MoO2Cl2 adsorbed on bare Ru(10-10), coverage 1.09 per nm², intact; vdW-DF2 (remark: the same calculation in r2SCAN+rVV10 missed its lab check; at best metastable, as a reacted form is lower in r2SCAN+rVV10); energy of adsorption, negative when adsorption is favorable -3.01 eV
β-Ga2O3, defect pair of a lithium dopant on a gallium site and a zirconium dopant on a gallium site, charge -1, on the Ga site with 6 O at 1.94 to 2.07 Å; r²SCAN; Bader partial charge q on one gallium atom lying 4.1 Å from the defect center 1.89 e; Bader partial charge q on one gallium atom lying 4.4 Å from the defect center 1.99 e
adsorbed CH3CCH on Al-terminated NiAl(100); rev-vdW-DF2 (remark: this method missed its lab check on binding energies); free energy of adsorption with harmonic vibrational contributions at 200 °C and 10 Pa -1.58 eV; free energy of adsorption with harmonic vibrational contributions at 300 °C and 10 Pa -1.31 eV; free energy of adsorption with harmonic vibrational contributions at 400 °C and 10 Pa -1.04 eV
gas-phase DEA pathway of Cr(C6H6)(CO)2 with Cr(CO)2⁻ as the ionic fragment and C6H6 as the neutral fragment; r2SCAN-D4//ωB97X-D3(BJ) (remark: not checked against measurements; a ground state's spin is unsure); thermochemical threshold at 0 K 1.51 eV
the reaction cyclo[CCCHCHCHCH]* → CCHCHCHCHC* on Pt(111); rev-vdW-DF2 (remark: not checked against measurements); reaction energy relative to isolated adsorbed species, without coadsorbate interactions -0.12 eV
initially bare GaN(10-10), after replacing 2 N by 3 O at 3.0 places per nm², reaction 2 N(surface) + 3 H2O(g) → 3 O(surface) + 2 NH3(g), 0.99 nm² cell; RPBE//r2SCAN+rVV10 (remark: not checked against measurements); mean reaction energy between zero coverage and this coverage -2.65 eV; average ΔE of reaction over the coverage range from 2.0 per nm² to the present coverage -2.35 eV
bilayer of GaSe-type GaInS2 (S-Ga-In-S from the bottom) in AbbA AccA stacking, sites lettered from the bottom, anions in capitals; optB86b-vdW (remark: not checked against measurements); total energy relative to AbbA BaaB stacking 72.33 meV per unit cell; vertical separation between the closest atomic planes of neighboring layers 3.679 Å; potential step ΔV (upper minus lower vacuum) -642.1 mV
F-terminated wurtzite ZnO(10-10) with 11.9 F/nm², ligand transfer F* + HfCl4 → Cl* + HfFCl3, which hands Cl to a top Zn atom (originally bonded to 4 F and 1 O), 1.34 nm² cell; transition-state theory on HSE06-D3(BJ)//r2SCAN+rVV10 (remark: r2SCAN+rVV10 missed its lab check on barriers; a higher saddle may lie on the way; the products lie above the transition state; the saddle may be that of another motion; the surface is metastable, as it has a lower form); log10 k (k in s⁻¹) at 150 °C, starting from the adsorbed state 7.5; log10 k (k in s⁻¹) at 250 °C, starting from the adsorbed state 8.5; log10 k (k in s⁻¹) at 350 °C, starting from the adsorbed state 9.2
non-crystalline In-Zn oxide of metal composition In:Zn = 1:1, O atom (bonded to 2 In and 2 Zn; 3.67 Å from the defect) at an O vacancy (charge +2; the missing O was bonded to 2 In and 2 Zn; nearest metals Zn at 2.1 Å, Zn at 2.2 Å, In at 2.3 Å, In at 2.8 Å and In at 3.3 Å); r²SCAN (remark: not checked against measurements; a learned potential made the glass; without the cell's charged background, about 0.2 eV higher per unit of positive charge; with the core hole its sign may differ); initial-state O 1s core-level binding energy shift relative to the O average in the defect-free film 0.53 eV; initial-state O 1s core-level shift (CLS) from the same atom's binding energy in the pristine structure 0.11 eV
anatase TiO2, interstitial silver (Ag_i) diffusion, path: the lowest for long-range travel, charge +1; r²SCAN (remark: not checked against measurements); energy barrier to migration with the cell volume changed hydrostatically by -1.5% 0.921 eV; energy barrier to migration with the cell volume changed hydrostatically by +1.5% 0.733 eV; migration barrier Em (ε_biaxial = -2%, (001) plane) 0.709 eV; migration barrier Em (ε_biaxial = +2%, (001) plane) 0.860 eV; Em under [100] uniaxial stress at -1% strain (most favourable orientation) 0.700 eV; Em under [100] uniaxial stress at +1% strain (most favourable orientation) 0.732 eV
amorphous HfO2 surface with F at an areal density of 6.7 atoms/nm², surface Hf atom (bonded to 7 O, and to F of the adsorbate; 3.7 Å below the adsorbate-free surface's top heavy atom) beside intact adsorbed ClF3, coverage 0.84 per nm²; r2SCAN+rVV10 (remark: one small patch, and a learned potential made the glass; the surface is metastable, as it has a lower form; partly dissociated, with a bond stretched by over 18%; at best metastable, as a reacted form is lower); shortest Hf–O bond length 2.07 Å; maximum Hf–O bond length 2.46 Å; hafnium–fluorine bond distance to the adsorbate 2.14 Å
Si, defect pair of germanium at a substitutional site and a nitrogen interstitial defect, net spin 0 μB at charge +1 and 1 μB at charge 0; HSE (remark: such energies were too low in their lab check); vertical transition energy for radiative electron capture, initial charge state +1 0.52 eV; vertical excitation energy from the defect level to the CBM, initial charge state 0 0.82 eV; vertical emission energy for recombination of a valence band hole with the defect in charge state 0 0.33 eV; vertical photoionisation energy for hole release from charge state +1 0.62 eV